Task: estimate the DFT (PBEsol) result for Nd₂SbTe (P4/mmm).
Answer: mean linear thermal expansion at 300 K in the full quasi-harmonic approximation by PBEsol 11.4 10⁻⁶/K

Task: estimate the DFT (PBEsol) result for B1 lanthanum monoselenide.
Answer: mean linear thermal expansion at 300 K in the full quasi-harmonic approximation by PBEsol 10.7 10⁻⁶/K and share of the other modes' expansion at 300 K that stiffening modes cancel, by PBEsol 2 %

Q: What does DFT (PBEsol) give for Hg₃IrTm₄ (P4/mmm)?
A: The mean linear thermal expansion at 300 K in the full quasi-harmonic approximation by PBEsol is 14.3 10⁻⁶/K and the share of the positive part of the expansion at 300 K that modes with a negative Grüneisen parameter cancel, by PBEsol is 0.0 %.

Task: estimate the DFT (PBEsol) result for GeIr₄Mg₃ (Im3̄m).
Answer: mean linear thermal expansion at 300 K in the full quasi-harmonic approximation by PBEsol 10.9 10⁻⁶/K and share of the positive part of the expansion at 300 K that modes with a negative Grüneisen parameter cancel, by PBEsol 0.0 %

Task: estimate the DFT (PBEsol) result for As₃Cs₂Mo₃ (P6̄m2).
Answer: mean linear thermal expansion at 300 K in the full quasi-harmonic approximation by PBEsol 20.4 10⁻⁶/K, share of the other modes' expansion at 300 K that stiffening modes cancel, by PBEsol 0.0 % and adiabatic warming under pressure at 300 K by PBEsol 11.0 K/GPa

Q: What does PBEsol, fully quasi-harmonic give for HfOsP (P6̄2m)?
A: The mean linear thermal expansion at 300 K in the full quasi-harmonic approximation by PBEsol is 8.6 10⁻⁶/K.

Task: estimate the DFT (PBEsol) result for As₃Pr₄ (I4̄3d).
Answer: mean linear thermal expansion at 300 K in the full quasi-harmonic approximation by PBEsol 12.6 10⁻⁶/K and share of the other modes' expansion at 300 K that stiffening modes cancel, by PBEsol 0.0 %

Task: estimate the DFT (PBEsol) result for YbCdSn (P-62m).
Answer: mean linear thermal expansion at 300 K in the full quasi-harmonic approximation by PBEsol 20.0 10⁻⁶/K

Q: What does DFT (PBEsol) give for RuP3 (Im-3)?
A: The mean linear thermal expansion at 300 K in the full quasi-harmonic approximation by PBEsol is 3.7 10⁻⁶/K and the share of the other modes' expansion at 300 K that stiffening modes cancel, by PBEsol is 39 %.

Q: What does PBEsol, fully quasi-harmonic give for HfSZr₂ (P6̄m2)?
A: The mean linear thermal expansion at 300 K in the full quasi-harmonic approximation by PBEsol is 8.9 10⁻⁶/K.

Task: estimate the DFT (PBEsol) result for Ac3TiBi5 (P63/mcm).
Answer: mean linear thermal expansion at 300 K in the full quasi-harmonic approximation by PBEsol 15.2 10⁻⁶/K, share of the other modes' expansion at 300 K that stiffening modes cancel, by PBEsol 0.0 % and mismatch with 21 × 10⁻⁶/K of the mean linear thermal expansion at 300 K by PBEsol 7.0 10⁻⁶/K

Q: What does DFT (PBEsol) give for Ir₂Si₂Th (I4/mmm)?
A: The mean linear thermal expansion at 300 K in the full quasi-harmonic approximation by PBEsol is 7.0 10⁻⁶/K and the share of the other modes' expansion at 300 K that stiffening modes cancel, by PBEsol is 0.0 %.